| crystal | space group | case | functional | remark | result |
|---|---|---|---|---|---|
| TiAl | P4/mmm, #123 | L10 structure, in tension along [100], other stresses relaxed | r²SCAN | not checked against measurements; run without spin, though a magnetic state lies lower at the highest stress; approximate; only a few wavevectors were tested | true stress at the first instability (by a soft phonon) 16.6 GPa; engineering tensile strain at the first instability 14.4 % |
| MgAl₂O₄ | Fd3̄m, #227 | spinel structure, in shear on (111) along [-1-12], other stresses relaxed | r²SCAN | not checked against measurements; approximate; only a few wavevectors were tested | true stress at the first instability (an elastic one) 18.9 GPa; engineering shear strain at the first instability 22.5 % |